First-principles data

[transition-state theory on HSE06-D3(BJ)//r2SCAN+rVV10] H/Si0.5Ge0.5(100)-(2×1) (two H per dimer, one on each atom), reaction Si-H* + Hf(NMe2)4 → Si-NMe2* + HfH(NMe2)3 (Hf(NMe2)4 = tetrakis(dimethylamido)hafnium), 10 Pa gas pressure, 1.22 nm² cell (remark: r2SCAN+rVV10 missed its lab check on sticking probabilities; an approximate top, which may be no true saddle; one random arrangement of the alloy; with estimated vibrations): base-10 logarithm of the unimolecular rate constant from the adsorbed state in s⁻¹ at 250 °C = 4.0
[transition-state theory on HSE06-D3(BJ)//r2SCAN+rVV10] amorphous SiO2 with 4.1 OH per nm², reaction O-H* + HfCl4 → O-HfCl3* + HCl at a full inhibitor layer of benzoic acid (bound by PhCOOH + OH* → C7H5O2* + H2O; 3.4 per nm²), 1.45 nm² cell, gas at 10 Pa (remark: not checked against measurements; one patch of a glass that a learned potential made; the slab has a lower form; with estimated vibrations): base-10 logarithm of the unimolecular rate constant from the adsorbed state in s⁻¹ at 250 °C = -7.3
[transition-state theory on HSE06-D3(BJ)//r2SCAN+rVV10] a-HfO2 (6.7 OH/nm²), reaction O-[C4H12NSi]* + MoO2Cl2 → O-MoO2Cl* + [C4H12NSi]Cl at a full inhibitor layer of bis(dimethylamino)dimethylsilane (bound by SiMe2(NMe2)2 + H* → SiC4H12N* + C2H7N; 1.7 per nm²), less one molecule per cell,, 10 Pa gas pressure, 1.19 nm² cell (remark: not checked against measurements; one patch of a glass that a learned potential made; with estimated vibrations): base-10 logarithm of the unimolecular rate constant from the adsorbed state in s⁻¹ at 400 °C = -2.0
[transition-state theory on optB88-vdW//r2SCAN+rVV10] clean W(110) surface, reaction HfCl4 → HfCl3* + Cl* at a full inhibitor layer of pentanenitrile (bound by BuCN → C5H8N* + ½ H2; 2.7 per nm²), 10 Pa gas pressure, 1.48 nm² cell (remark: not checked against measurements; from a constrained structure, not a true saddle; the top may be a constrained point on the way into the layer; with estimated vibrations): base-10 logarithm of the unimolecular rate constant from the adsorbed state in s⁻¹ at 250 °C = 7.3, log10(k_rev/s⁻¹) at 250 °C = 6.9